Computed values

## SiF2I⁻ formation by electron attachment to gas-phase SiF2ClI with loss of a neutral chlorine atom
ωB97M-V//ωB97X-D3(BJ) results
remark: not checked against measurements
thermochemical threshold energy at 0 K: 1.83 eV

## amorphous InGaZnO4 with 6.9 OH per nm², surface O atom (bonded to Ga and In, and to Al of the adsorbate; 0.4 Å below the adsorbate-free surface's top heavy atom) beside the adsorbed product of the step O-AlMe(OiPr)* + H2O → O-Al(OH)(OiPr)* + CH4 (earlier: AlMe2(OiPr) monomer binds at O-H and loses Me as CH4), coverage 0.86 per nm²
HSE06 ΔSCF on r2SCAN+rVV10 geometries results
remark: its lab check passed, but had no case like this; one small patch, and a learned potential made the glass; the surface is metastable, as it has a lower form; the product may have lower forms
core-level O 1s binding energy (from the vacuum level of the adsorbate-free surface, calibrated to one measured line): 535.14 eV
core-level O 1s binding-energy shift (relative to the substrate's own line): 0.60 eV

## a-Ta2O5 (4.7 OH/nm²), (cyclopentadienyl)tris(dimethylamido)hafnium adsorbed, 1.27 nm² supercell
r2SCAN+rVV10 results
remark: one patch of a glass that a learned potential made; the slab has a lower form
change in the cell's dipole moment on adsorption (positive if its positive end points outward): 0.10 e Å
zero-point correction to the adsorption energy: 0.16 eV
harmonic entropy of adsorption (250 °C, 1 bar): -270 J/(mol K)

## antipolar orthorhombic (Pbca) HfO2 with Si on 6.25% of the cation sites, clamped to the polar phase's (001) plane at -3% biaxial strain, in its own lowest orientation, one quasi-random Hf30Si2O64 cell
r2SCAN+rVV10 results
remark: not checked against measurements
energy relative to the polar Pca21 film: -30.8 meV per formula unit

## amorphous 2:1:3 indium-gallium-zinc oxide, In atom (with a share of the trapped electrons; neighbours O at 2.12, 2.23, 2.29 and 2.51 Å; H at 2.33 Å; nearest metal In at 2.98 Å; 2.1 Å from the defect) at an O vacancy holding one H (charge -1; as H on metal; the missing O was bonded to 2 In and 1 Zn; nearest metals Zn at 1.8 Å, In at 2.1 Å, In at 2.3 Å, In at 3.3 Å and In at 3.4 Å)
LAK ΔSCF on r2SCAN geometries results
remark: not checked against measurements; a learned potential made the glass; metals trap two of the electrons, and in HSE06 such forms are almost never as stable as charge +1; includes a lasting rearrangement of the glass; without the cell's charged background, about 0.2 eV higher per unit of positive charge
core-level In 3d binding-energy shift (relative to its element's mean in the defect-free film): -0.14 eV

## 2H-WS2 (P63/mmc), interstitial N
r2SCAN+rVV10 with HSE06 band edges results
remark: a lower state may be missing
highest stable charge: 0.00 e
lowest stable charge: -1 e

## monoclinic zirconium dioxide (P21/c, no. 14), Ti atom occupying a Zr lattice site, charge +2, spin 1, about C1 symmetry, nucleus: Zr with 7 O at 2.02 to 2.33 Å, 2.33 Å from the atom with the most spin
DD-PBE0 on HSE06 geometries results
remark: hardly checked against measurements for such a metal; a lower, rearranged state exists; the isotropic part lacks core polarization
axial ⁹¹Zr hyperfine coupling b (A∥ = a + 2b): -0.18 MHz

## β-silicon nitride, Au atom occupying a Si lattice site, relaxed off-site Au configuration, -3 charge state
DFT (PBEsol) results
on-site force constant of Au (softest direction): 6.3 eV/Å²
on-site force constant of Au (intermediate direction): 15.1 eV/Å²
on-site force constant of Au (stiffest direction): 30.9 eV/Å²

## second TS of Si-N bond scission by the OH⁻ ion in aqueous solution (Si(NH2)3-N(SiH3)2 cluster model of silicon nitride), 3 further explicit waters, etchant at 1 mol/L, associative path; at this point: Si-N breaks
ωB97M-V/SMD//B3LYP-D4 results
Si-N Wiberg bond order (bond to the leaving group): 0.23
intrinsic atomic orbital charge on the central Si: 1.73 e
intrinsic atomic orbital charge on the leaving N: -1.35 e

## baddeleyite-type hafnia, Ni atom occupying a Hf lattice site, μ_tot(q = +1) = 1 μB, μ_tot(q = 0) = 2 μB
DD-r2SCAN results
remark: the same atoms are lower as another defect; the spin is unsure; the host also self-traps holes; such values missed their lab check
vertical photoionization energy (hole release from charge +1): 2.08 eV

## SnPd2Li (Fm-3m, no. 225)
r2SCAN meta-GGA results
remark: not checked against measurements; the phonons aren't converged; the lattice has imaginary phonons at 295 K in one or more functionals
electron-phonon coupling constant λ: 0.450
transport electron-phonon coupling constant λ_tr: 0.513
logarithmic average phonon energy ω_log: 8.58 meV

## the reactant complex of the gas-phase reaction Mo(MeCp)(CO)(NO) + Si(OH)(NH2)3 → MoH(OSi(NH2)3)(MeCp)(CO)(NO), singlet; second reactant: a molecular model of a silanol on nitride; surface modeled: silicon nitride
PBE0-D3(BJ)//ωB97X-D3(BJ) results
remark: not checked against measurements
enthalpy at 298 K relative to the separated reactants: -162.7 kJ/mol

## gas-phase ion-pair formation e⁻ + MoO2EtCl → Mo(O)EtCl⁺ + O⁻ + e⁻
CCSD(T)//ωB97X-D3(BJ) results
remark: not checked against measurements; some of this molecule's thresholds have a large triples correction
thermochemical threshold energy at 0 K: 12.67 eV

## the asymmetric 90° grain boundary (0 0 -1)/(2 -1 0) in D022 Al3Ti
r2SCAN meta-GGA results
radius of the largest interstitial hole, to the nearest nucleus: 2.22 Å

## isolated Ge adatom on graphene
DFT (PBEsol) results
remark: not checked against measurements
adsorption energy from the free atom (negative if bound): -0.632 eV

## amorphous In-Ga-O with In:Ga = 3:1, O atom (bonded to 3 In at 2.06 to 2.10 Å), defect-free quenched configuration #4
r2SCAN with semicore states results
remark: such values missed their lab check; a learned potential made the glass
quadrupole coupling C_Q of ¹⁷O: 4.43 MHz